rVV10 gives GeS4Sb2 [R3m] a volume per atom of 24.3 Å^3/atom.

RPBE gives B1 CHf (-2.4% biaxial strain in the (001) plane) a density of states within about 0.2 eV of the Fermi energy of 0.140 states/eV per atom, an elastic strain energy of 28.17 meV atom⁻¹ and an average in-plane stress (σ_xx + σ_yy)/2 (tensile > 0) of -15.12 GPa.

GGA-PBEsol predicts that Cd2BeS3 [P3m1] has a volume per atom of 21.1 Å^3/atom.

PBE+U predicts that Co5Fe4O16Zn3 [P-4m2] has a largest local magnetic moment (spin contribution) of 4.290 Bohr magnetons.

SevenNet-l3i5 (machine-learned potential) gives fcc Cu a bulk modulus of 155 GPa. Experimentally, it has a bulk modulus of 137 GPa (300 K).

GGA-PBEsol predicts that NbW2CN2 [P-6m2] has a bulk modulus of 387 GPa.

GGA-PBEsol gives FeMnTa [Amm2] (-1% uniaxial strain along [100]) a largest Mn–ligand distance in the first coordination shell of 2.440 Å and an average lateral strain of 0.292 %.

HSE06@PBE gives ordered Hf0.5Zr0.5O2 [R-3m] (at 6 GPa) a computed band gap E_g of 5.54 eV.